DFT results

C3H5I5NNb (Pna21) was studied in PET-MAD-S 1.6+D3(BJ) (machine-learned potential), where its formation energy per atom equals -0.38 eV atom⁻¹.
La4AlSiNO8 (P21/c) was studied in r2SCAN meta-GGA, where its formation energy per atom equals -3.38 eV atom⁻¹.
Within DFT (PBEsol), ZnPb4Te2Se3 (Cm) is found to have a formation energy per atom of -0.40 eV atom⁻¹.
Within DFT (PBEsol), tetragonal KIF (I4/mmm, #139) is found to have a formation energy per atom of -1.86 eV atom⁻¹.